Calculated properties

When NaHg7 (Fm-3m) is calculated with isotropic Eliashberg theory in PBEsol (remark: relaxed again to a volume 9% smaller than its try's), the isotropic Migdal–Eliashberg critical temperature is 3.0 K.